| Crystal | Symmetry | Case | Functional | Result |
|---|---|---|---|---|
| Ti2NbMn3 | P4/mmm | -2.25% uniaxial strain along [001] | DFT (PBEsol) | atomic volume 13 Å^3/atom |
| NiAgIn2 | P21/m | - | DFT (PBEsol) | bulk modulus B0 91 GPa |